an O vacancy near the interface of SiO2 on Si0.75Ge0.25(001) strained to Si, 5.7 Å into the amorphous SiO2 from interface 1, total charge 0, reaction: Si-Si + HCl → Si-Cl + H-Si by HISS (remark: one path at one site in one model; an end point may not be fully relaxed; may include a change elsewhere in the stack; not checked against measurements) -> final-state energy on the reaction path, measured from the unreacted neutral site and isolated HCl -1.44 eV